| formula | case | method | remark | harmonic wavenumber of the band's lowest mode [cm-1] | harmonic wavenumber of the band's highest mode [cm-1] |
|---|---|---|---|---|---|
| Si(100)-(2×1) surface made up of H–Si–Si–NH$_{2}$ dimers with all NH$_{2}$ groups on one side of the row | band of the rock of CH3 bonded to Si (the 3rd highest in wavenumber of 3 such; 2 modes per cell) at the reacting site after the step N-H* + SiMe3(NMe2) → N-SiMe3* + HNMe2, in-plane cell area of 1.2 nm² | r²SCAN+rVV10 | the product may have lower forms | 662 | 668 |